Within r²SCAN+rVV10, GdScO3 (hexagonal, 4H polytype) (fully relaxed, space group P31c) (remark: not checked against measurements; the 4H hexagonal cell's phonons weren't tested) is found to have an average bond length dav of Gd of 2.319 angstrom, a Gd-site ECoN of 5.7, an average bond length dav of Sc of 2.100 angstrom and a Sc-site ECoN of 5.7.

Within r²SCAN + SOC, Hg (space group P6/mmm) (after r2SCAN structural relaxation) (remark: the lattice has imaginary phonons at 295 K in one or more functionals) is found to have a product of bulk resistivity and electron mean free path for current along a, with constant mean free path of 26.5 ×10⁻¹⁶ Ω m², a ρ₀λ product along c (constant mean free path approximation) of 37.6 ×10⁻¹⁶ Ω m² and a ρλ (constant λ, from direction-averaged σ) of 29.4 ×10⁻¹⁶ Ω m².

The (H_i + C_i) complex in Si (charge 0, C1 symmetry, local vibrational mode: the 3rd highest of 7, a bend or wag of H across its bond to C) was studied in r2SCAN, where its harmonic wavenumber equals 960 cm^-1, its harmonic vibrational frequency (64-site supercell, single k-point) equals 944 cm^-1 and its harmonic vibrational wavenumber after ¹²C → ¹³C isotopic substitution of the defect's C equals 957 cm^-1.

The reaction Ru(tmm)(CO)3 → Ru(tmm)(CO)2* + CO (Ru(tmm)(CO)3 = tricarbonyl(trimethylenemethane)ruthenium) at a full inhibitor layer of bis(dimethylamino)dimethylsilane (bound by SiMe2(NMe2)2 + H* → SiC4H12N* + C2H7N; 2.3 per nm²) on hydroxylated monoclinic ZrO2(-111), with 4.5 bridging OH per nm² (1.33 nm² cell, gas at 10 Pa) was studied in transition-state theory on r²SCAN+rVV10 (remark: not checked against measurements; from a constrained structure, not a true saddle; the final products' energy is unknown; the reference layer relaxed to a lower form; with estimated vibrations), where its log10(r_net / s⁻¹) per site at 150 °C, competing reactions neglected equals -66.8, its log10(r_net / s⁻¹) per site at 250 °C, competing reactions neglected equals -54.2 and its log10(r_net / s⁻¹) per site at 350 °C, competing reactions neglected equals -45.6.

wurtzite AlN with In on 16.7% of the cation sites ((0001) film at +1% biaxial strain, one quasi-random Al40In8N48 cell) was studied in PBEsol (remark: the same calculation in r2SCAN+rVV10 missed its lab check), where its electromechanical coupling coefficient k_t² equals 7.8 %.

Within r²SCAN with a full core hole, an O atom (of a hydroxyl; neighbours Zn at 1.99 Å (which has 4 O), In at 2.16 Å (6 O), In at 2.51 Å (6 O); H at 0.971 Å; 0.97 Å from the defect) at interstitial H (charge +1; as a hydroxyl; nearest metals Zn at 2.3 Å, In at 2.5 Å, Zn at 2.6 Å, In at 2.6 Å and In at 2.8 Å) in non-crystalline In–Ga–Zn oxide with [In]:[Ga]:[Zn] = 2:2:1 (1 eV broadening, energies calibrated against the measured ZnO peak) (remark: such values missed their lab check; a learned potential made the glass) is found to have a rising-edge energy at 0.25 Mb in the O K-edge absorption spectrum of 533.68 eV, a center of mass of the O K-edge XAS spectrum between 528 and 548 eV of 539.16 eV, an O K-edge XAS peak position (1st of 2 peaks) of 535.8 eV and an O K-edge absorption peak energy (2nd of 2 peaks) of 539.0 eV.

The reaction O-[C6H11]* + HfCl4 → O-HfCl3* + [C6H11]Cl at a full inhibitor layer of 3-hexyne (bound by hexyne + H* → C6H11*; 2.5 per nm²), less one molecule per cell, on non-crystalline HfO2 with 6.7 surface OH groups per square nanometer (1.19 nm² supercell, gas pressure 10 Pa) was studied in transition-state theory on HSE06-D3(BJ)//r²SCAN+rVV10 (remark: not checked against measurements; one patch of a glass that a learned potential made; with estimated vibrations), where its base-10 logarithm of the unimolecular rate constant from the adsorbed state in s⁻¹ at 250 °C equals -7.1.

oxygen interstitial defect in amorphous In-Ga-Zn oxide of metal composition In:Ga:Zn = 2:1:2 (site relaxing to a peroxide at q = 0, with O–Ga = 1.98 Å and O–In = 2.24 Å on one O, O–Zn = 1.95 and 1.99 Å on the other) was studied in HSE06 (remark: a learned potential made the glass; not checked against measurements, and a related check on crystals missed; a single hole may be bound too weakly; one site in one model; a lower form of another sort isn't counted), where its transition level ε(-/0) measured down from the CBM equals 0.20 eV, its transition level ε(2-/-) measured down from the CBM equals 1.48 eV, its transition level ε(-/0) measured from the VBM equals 2.03 eV and its transition level ε(2-/-) measured from the VBM equals 0.76 eV.